Task: estimate the r2SCAN+rVV10 result for CF4 adsorbed on amorphous HfO2 with 6.7 F per nm² (coverage 0.84 per nm², intact) (remark: one small patch, and a learned potential made the glass; the surface is metastable, as it has a lower form).
Answer: min. d(F–Hf), adsorbate F to surface Hf 2.74 Å and maximum change in C–F bond length upon adsorption 0.024 Å